Simulation summary

Compound; Functional; Remark; Highest zone-center phonon frequency [cm⁻¹]
beta-sodium ferrite; r2SCAN+U; without LO-TO splitting; 725